DFT results

Crystal & Space group & Method & E$_{form}$ [eV atom⁻¹] \\
\hline
triclinic SnICl$_2$ & P$\bar{1}$, #2 & r2SCAN+rVV10 & -0.86 \\
YCo2B2N & I4/mmm & r2SCAN meta-GGA & -0.78 \\